DFT results

Q: What does HSE06 give for Y7Pd2S2 [Imm2]?
A: The density of electronic states g(E) within roughly 0.4 eV on either side of the Fermi level is 0.664 states/eV per atom.

Task: estimate the HSE06 result for NbZr2HfN4 [#123].
Answer: density of electronic states g(E) within roughly 0.4 eV on either side of the Fermi level 0.265 states/eV per atom

Q: What does TM give for a neutral Au vacancy (12-fold site) in Au7AgGa2Sb2 [I4/mmm] (24-atom cell)?
A: The density of electronic states g(E) within roughly 0.4 eV on either side of the Fermi level is 0.434 states/eV per atom.

Q: What does AM05 give for ZrCo4Pd [F-43m]?
A: The density of electronic states g(E) within roughly 0.4 eV on either side of the Fermi level is 1.336 states/eV per atom, the spin polarization P close to the Fermi level is -67.10 % and the highest spin magnetic moment among all atomic sites is 1.391 Bohr magnetons.

Q: What does HSE06 give for a neutral interstitial hydrogen atom (H_i) in Sc4Y2Ge3O2 [#139] (supercell size: 33 atoms)?
A: The density of electronic states g(E) within roughly 0.4 eV on either side of the Fermi level is 0.352 states/eV per atom.

Q: What does HSE06 give for a neutral missing palladium atom (V_Pd) (9-fold site) in Bi2Pd4Ca3 [#12] (supercell size: 36 atoms)?
A: The density of electronic states g(E) within roughly 0.4 eV on either side of the Fermi level is 0.238 states/eV per atom.

Q: What does PBEsol give for substitutional germanium on the phosphorus site (Ge_P) in NiAs-type aluminum phosphide (1 in every 24 substituted)?
A: The density of electronic states g(E) within roughly 0.4 eV on either side of the Fermi level is 0.218 states/eV per atom.

Q: What does HSE06 give for a neutral missing gold atom (V_Au) (site 3 of 3) in Au3Pt [#25] (supercell size: 32 atoms)?
A: The density of electronic states g(E) within roughly 0.4 eV on either side of the Fermi level is 0.321 states/eV per atom.

Task: estimate the PBEsol result for PtRhScY [#99].
Answer: density of electronic states g(E) within roughly 0.4 eV on either side of the Fermi level 0.564 states/eV per atom

Q: What does PBEsol give for neutral yttrium on the lanthanum site (Y_La) in YLa6S8 [#139] (supercell size: 30 atoms)?
A: The density of electronic states g(E) within roughly 0.4 eV on either side of the Fermi level is 0.457 states/eV per atom.

Task: estimate the BEEF-vdW result for a neutral missing scandium atom (V_Sc) in Pd2PtSc [#123] (supercell size: 32 atoms).
Answer: density of electronic states g(E) within roughly 0.4 eV on either side of the Fermi level 0.815 states/eV per atom

Task: estimate the AM05 result for GaZnTi6 [#200].
Answer: density of electronic states g(E) within roughly 0.4 eV on either side of the Fermi level 1.172 states/eV per atom

Q: What does r2SCAN give for Mg2AuZn3 [R-3m]?
A: The density of electronic states g(E) within roughly 0.4 eV on either side of the Fermi level is 0.231 states/eV per atom.

Task: estimate the PBEsol result for a neutral missing arsenic atom (V_As) (site 2 of 2) in In5N2PAs2 [#8] (supercell size: 30 atoms).
Answer: density of electronic states g(E) within roughly 0.4 eV on either side of the Fermi level 0.217 states/eV per atom

Task: estimate the PBEsol result for Zr5Si2As [#69].
Answer: density of electronic states g(E) within roughly 0.4 eV on either side of the Fermi level 0.796 states/eV per atom

Task: estimate the PBEsol result for Mo substituting for Ni in NiSi [Pmmn] (1 in 16).
Answer: density of electronic states g(E) within roughly 0.4 eV on either side of the Fermi level 0.262 states/eV per atom

Q: What does PBEsol give for Si substituting for C in hexagonal WC [P-6m2] (25% Si)?
A: The density of electronic states g(E) within roughly 0.4 eV on either side of the Fermi level is 0.252 states/eV per atom.

Q: What does TM give for In2Au8Ge [#71]?
A: The density of electronic states g(E) within roughly 0.4 eV on either side of the Fermi level is 0.329 states/eV per atom.

Task: estimate the LAK result for Zr substituting for Al (site 2 of 2) in D022 VAl3 [I4/mmm] (16.7% Zr).
Answer: density of electronic states g(E) within roughly 0.4 eV on either side of the Fermi level 0.487 states/eV per atom

Q: What does HSE06 give for a neutral missing nickel atom (V_Ni) in AgNiMg2 [#123] (supercell size: 32 atoms)?
A: The density of electronic states g(E) within roughly 0.4 eV on either side of the Fermi level is 0.317 states/eV per atom.

Task: estimate the PBEsol result for Mn substituting for Mg in Mg4Rh7As6 [Im-3m] (1 in 8).
Answer: density of electronic states g(E) within roughly 0.4 eV on either side of the Fermi level 0.363 states/eV per atom, spin polarization P close to the Fermi level -2.29 %, net spin magnetization integrated over the cell 4.094 Bohr magnetons and highest spin magnetic moment among all atomic sites 4.052 Bohr magnetons

Q: What does rVV10 give for substitutional arsenic on the selenium site (As_Se) (site 1 of 4) in Pt3SnSe8 [#164] (1 in every 32 substituted)?
A: The density of electronic states g(E) within roughly 0.4 eV on either side of the Fermi level is 0.245 states/eV per atom.

Task: estimate the PBEsol result for substitutional beryllium on the aluminum site (Be_Al) in Al12Mo [#204] (1 in every 48 substituted) (remark: doubtful).
Answer: density of electronic states g(E) within roughly 0.4 eV on either side of the Fermi level 0.346 states/eV per atom

Task: estimate the r2SCAN+D3(BJ) result for a neutral missing bromine atom (Va_Br) in VBr2I [#63] (supercell size: 32 atoms) (remark: doubtful).
Answer: density of electronic states g(E) within roughly 0.4 eV on either side of the Fermi level 0.400 states/eV per atom

Task: estimate the PBEsol result for a neutral Co vacancy in MnCo2Al [P4/mmm] (32-atom cell).
Answer: density of electronic states g(E) within roughly 0.4 eV on either side of the Fermi level 0.758 states/eV per atom, spin polarization P close to the Fermi level 47.27 %, net spin magnetization integrated over the cell 29.97 Bohr magnetons and highest spin magnetic moment among all atomic sites 2.743 Bohr magnetons

Task: estimate the r2SCAN+D3(BJ) result for Sn5AgSr2 [#107].
Answer: density of electronic states g(E) within roughly 0.4 eV on either side of the Fermi level 0.385 states/eV per atom

Task: estimate the r2SCAN+SOC result for NbHf3Sc2N6 [#12].
Answer: density of electronic states g(E) within roughly 0.4 eV on either side of the Fermi level 0.247 states/eV per atom

Task: estimate the r2SCAN-L result for Sb substituting for Nb in NbCrN [P4/nmm] (1 in 8).
Answer: density of electronic states g(E) within roughly 0.4 eV on either side of the Fermi level 0.463 states/eV per atom

Q: What does HSE06 give for neutral gallium on the ruthenium site (Ga_Ru) in Ga2IrRuSr [#119] (supercell size: 25 atoms)?
A: The density of electronic states g(E) within roughly 0.4 eV on either side of the Fermi level is 0.314 states/eV per atom.

Task: estimate the MS-B86bl result for a neutral interstitial hydrogen atom (H_i) in Cu2AgPd3 [#123] (supercell size: 24 atoms).
Answer: density of electronic states g(E) within roughly 0.4 eV on either side of the Fermi level 0.912 states/eV per atom

Task: estimate the HSE06 result for substitutional manganese on the chromium site (Mn_Cr) in CrV3 [#123] (1 in every 8 substituted).
Answer: density of electronic states g(E) within roughly 0.4 eV on either side of the Fermi level 0.956 states/eV per atom

Q: What does PBEsol give for Li substituting for Ag (next to 8 Ag and 4 Au) in Au2Ag3 [I4/mmm] (1 in 15)?
A: The density of electronic states g(E) within roughly 0.4 eV on either side of the Fermi level is 0.242 states/eV per atom.